DFT results

compound  space group  case  method  calculated E_g [eV]
TaVO₄  Cmmm  lattice parameters set to TaNbO₄ values  r2SCAN+rVV10  0.00
InGaPAs  Pmm2  +1.5% biaxial strain in the (001) plane  hybrid DFT (HSE06)  0.82